Simulation summary

ωB97M-V//ωB97X-D3(BJ) predicts that the gas-phase reaction HfCpCl3 + cyclo[OSiH2OSiH2OSiH2OSiH2] → Hf(OSiH2OSiH2OSiH2OSiH2Cl)CpCl2 (second reactant: a molecular model of a siloxane ring of four Si; surface modeled: silica) has a Eckart tunneling factor at the highest transition state (100 °C) of 1, a Eckart tunneling factor at the highest transition state (200 °C) of 1, a Eckart tunneling factor at the highest transition state (300 °C) of 1 and a Eckart tunneling factor at the highest transition state (400 °C) of 1. ωB97M-V//ωB97X-D3(BJ) gives the bimolecular gas-phase addition step H2 + CrO2Cl2 → Cr(OH)2Cl2 a Eckart tunneling factor at the highest transition state (100 °C, singlet path) of 15, a Eckart tunneling factor at the highest transition state (200 °C, singlet path) of 3.8, a Eckart tunneling factor at the highest transition state (300 °C, singlet path) of 2.3 and a Eckart tunneling factor at the highest transition state (400 °C, singlet path) of 1.8. ωB97M-V//ωB97X-D3(BJ) predicts that gas-phase ligand exchange between HfI4 and SiH2Cl2 to form HfClI3 and SiH2ClI has a Eckart tunneling factor at the highest transition state (100 °C) of 1, a Eckart tunneling factor at the highest transition state (200 °C) of 1, a Eckart tunneling factor at the highest transition state (300 °C) of 1 and a Eckart tunneling factor at the highest transition state (400 °C) of 1. ωB97M-V//ωB97X-D3(BJ) gives the gas-phase addition Nb((CH3)3CN)(N(CH3)2)3 + H2 → NbH((CH3)3CNH)(N(CH3)2)3 a Eckart tunneling factor at the highest transition state (100 °C) of 5.6, a Eckart tunneling factor at the highest transition state (200 °C) of 2.6, a Eckart tunneling factor at the highest transition state (300 °C) of 1.9 and a Eckart tunneling factor at the highest transition state (400 °C) of 1.6. ωB97M-V//ωB97X-D3(BJ) predicts that the gas-phase oxidative addition CuCp + Si2H6 → Cu(SiH3)2Cp has a Eckart tunneling factor at the highest transition state (100 °C) of 1, a Eckart tunneling factor at the highest transition state (200 °C) of 1, a Eckart tunneling factor at the highest transition state (300 °C) of 1 and a Eckart tunneling factor at the highest transition state (400 °C) of 1. ωB97M-V//ωB97X-D3(BJ) predicts that the gas-phase reaction CoCp(CO) + Si(OH)2(OSiH3)2 → CoH(OSi(OH)(OSiH3)2)Cp(CO) (second reactant: a molecular model of a geminal silanol; surface modeled: silica) has a Eckart tunneling factor at the highest transition state (100 °C, singlet path) of 3, a Eckart tunneling factor at the highest transition state (200 °C, singlet path) of 1.9, a Eckart tunneling factor at the highest transition state (300 °C, singlet path) of 1.5 and a Eckart tunneling factor at the highest transition state (400 °C, singlet path) of 1.4. ωB97M-V//ωB97X-D3(BJ) predicts that the gas-phase silylation Nb((CH3)3CN)(N(CH3)2)3 + Si2H6 → Nb((CH3)3CN)(N(CH3)2)2(SiH3) + SiH3N(CH3)2 has a Eckart tunneling factor at the highest transition state (100 °C) of 1, a Eckart tunneling factor at the highest transition state (200 °C) of 1, a Eckart tunneling factor at the highest transition state (300 °C) of 1 and a Eckart tunneling factor at the highest transition state (400 °C) of 1. ωB97M-V//ωB97X-D3(BJ) gives the gas-phase reaction CoCp(CO) + cyclo[NHSiH2NHSiH2] → CoH(cyclo[NSiH2NHSiH2])Cp(CO) (second reactant: a molecular model of a silazane ring of two Si; surface modeled: silicon nitride) a Eckart tunneling factor at the highest transition state (100 °C, singlet path) of 2.1, a Eckart tunneling factor at the highest transition state (200 °C, singlet path) of 1.6, a Eckart tunneling factor at the highest transition state (300 °C, singlet path) of 1.3 and a Eckart tunneling factor at the highest transition state (400 °C, singlet path) of 1.2. ωB97M-V//ωB97X-D3(BJ) predicts that the gas-phase ligand exchange RhCp(CO)2 + AlCl3 → RhCl(CO)2 + AlCpCl2 has a Eckart tunneling factor at the highest transition state (100 °C) of 1, a Eckart tunneling factor at the highest transition state (200 °C) of 1, a Eckart tunneling factor at the highest transition state (300 °C) of 1 and a Eckart tunneling factor at the highest transition state (400 °C) of 1. ωB97M-V//ωB97X-D3(BJ) gives gas-phase ligand exchange between NbCl5 and SiH(CH3)3 to form NbHCl4 and SiCl(CH3)3 a Eckart tunneling factor at the highest transition state (100 °C) of 1, a Eckart tunneling factor at the highest transition state (200 °C) of 1, a Eckart tunneling factor at the highest transition state (300 °C) of 1 and a Eckart tunneling factor at the highest transition state (400 °C) of 1. ωB97M-V//ωB97X-D3(BJ) gives the gas-phase ligand exchange Pt(CH3)2(cod) + BH3 → PtH(CH3)(cod) + BH2CH3 (cod: 1,5-cyclooctadiene) a Eckart tunneling factor at the highest transition state (100 °C) of 1, a Eckart tunneling factor at the highest transition state (200 °C) of 1, a Eckart tunneling factor at the highest transition state (300 °C) of 1 and a Eckart tunneling factor at the highest transition state (400 °C) of 1. ωB97M-V//ωB97X-D3(BJ) predicts that gas-phase silyl group transfer between TaI5 and SiH2Cl2 producing Ta(SiHCl2)I4 and HI has a Eckart tunneling factor at the highest transition state (100 °C) of 1, a Eckart tunneling factor at the highest transition state (200 °C) of 1, a Eckart tunneling factor at the highest transition state (300 °C) of 1 and a Eckart tunneling factor at the highest transition state (400 °C) of 1.